Calculated properties

| formula | space group | system | theory | result |
|---|---|---|---|---|
| Sc7IrMo12O48 | P1 | - | r2SCAN | D_calc 3.30 g cm⁻³; energy above the convex hull of competing phases 7 meV per atom; cohesion energy 6.06 eV/atom |
| Ba7SrNi8F32 | P1 | - | r2SCAN+U | calculated band gap with SOC 4.97 eV |
| InB3O6 | R3 | - | r2SCAN | B0 134 GPa |
| GeAsTe2 | P4/mmm | point defect Cl_i | r2SCAN+rVV10 | lattice volume expansion due to a single chlorine interstitial 140.6 Å³; net cell magnetic moment change ΔM for one added Cl atom 0.00 μB |